## PtS2Se6Zr3 (P2/m)
HSE06+D3 results
mean distance from the Zr site to its 6 nearest neighbours: 2.661 Å

## S2Se2SnZr (C2/m)
r²SCAN+rVV10 results
mean distance from the Zr site to its 6 nearest neighbours: 2.657 Å

## GeO8Si2Zr (Pm)
r²SCAN results
mean distance from the Zr site to its 6 nearest neighbours: 2.059 Å

## ZrVS3Se (Pm)
r²SCAN+rVV10 results
mean distance from the Zr site to its 6 nearest neighbours: 2.578 Å

## ZrTaSnS6 (Cm)
r²SCAN+rVV10 results
mean distance from the Zr site to its 6 nearest neighbours: 2.566 Å

## Zr3O5 (C2/c)
r²SCAN results
mean distance from the Zr site to its 6 nearest neighbours: 2.173 Å

## ordered VZrS2.5Se1.5 (Pm)
rev-vdW-DF2 results
mean distance from the Zr site to its 6 nearest neighbours: 2.590 Å

## La2O7Zr2 (P21)
r²SCAN results
mean distance from the Zr site to its 6 nearest neighbours: 2.109 Å

## S8Ta2VZr (P2/m)
r²SCAN+D3(BJ) results
mean distance from the Zr site to its 6 nearest neighbours: 2.537 Å

## NbS8SnZr2 (P2/m)
r²SCAN+D3(BJ) results
mean distance from the Zr site to its 6 nearest neighbours: 2.563 Å

## ZrNbS4 (P2/m)
r²SCAN+D3(BJ) results
mean distance from the Zr site to its 6 nearest neighbours: 2.549 Å

## Cu2K2S4Zr (C2/m)
HSE results
mean distance from the Zr site to its 6 nearest neighbours: 2.602 Å

## Zr2SnSSe5 (Cm)
r²SCAN+D3(BJ) results
mean distance from the Zr site to its 6 nearest neighbours: 2.679 Å

## SSeZr (Cm)
r²SCAN+D3(BJ) results
mean distance from the Zr site to its 6 nearest neighbours: 2.647 Å

## ordered Hf0.5Zr0.5SSe (Cm)
rVV10 results
mean distance from the Zr site to its 6 nearest neighbours: 2.656 Å

## GeO4Zr (C2/m)
r²SCAN results
mean distance from the Zr site to its 6 nearest neighbours: 2.107 Å